Task: estimate the rev-vdW-DF2 result for H2O adsorbed on Mo(110) already carrying 10.7 F adatoms per square nanometre (1.12 nm² cell) (remark: the layer has a lower arrangement that the search missed).
Answer: shortest bond from adsorbate O to surface Mo 2.23 Å and O-H bond length within the adsorbate 0.99 Å